First-principles data

the reaction MoH2(EtCp)* → MoH2* + (EtCp)* on Mo(110) was studied in rev-vdW-DF2 (remark: a much lower path may exist; DFT didn't follow the whole path), where its Mo-C distance in the transition state (breaking bond) equals 2.31 Å, its magnitude of the transition state's imaginary frequency (rigid slab) equals 100 cm-1, its net Bader charge on the adsorbate in the transition state equals -1.49 e and its zero-point correction to the forward barrier equals -0.23 eV.
Within rev-vdW-DF2, Mo(CO)2(a) → Mo(CO)(a) + CO(a) at the Si-terminated MoSi2(112) surface, tetragonal polymorph is found to have a Mo-C distance in the transition state (breaking bond) of 2.86 Å, a magnitude of the transition state's imaginary frequency (rigid slab) of 65 cm-1, a net Bader charge on the adsorbate in the transition state of -0.63 e and a zero-point correction to the forward barrier of -0.03 eV.
Mo(cyclo[CCHCHCHCHCH])(C6H6)* → Mo(C6H6)* + cyclo[CCHCHCHCHCH]* on Si-terminated Mo3Si(110) was studied in rev-vdW-DF2, where its Mo-C distance in the transition state (breaking bond) equals 3.04 Å, its magnitude of the transition state's imaginary frequency (rigid slab) equals 91 cm-1, its net Bader charge on the adsorbate in the transition state equals -0.29 e and its zero-point correction to the forward barrier equals -0.02 eV.
the formation of MoN(CO)* and CO* from MoN(CO)2* on the Mo/N-terminated (001) facet of β-phase Mo2N was studied in rev-vdW-DF2 (remark: the barrier may be far too high, as the path may not begin at the reactant's lowest pose; the saddle is mainly another motion than the bond's breaking), where its Mo-C distance in the transition state (breaking bond) equals 2.55 Å, its magnitude of the transition state's imaginary frequency (rigid slab) equals 47 cm-1, its net Bader charge on the adsorbate in the transition state equals -2.39 e and its zero-point correction to the forward barrier equals -0.04 eV.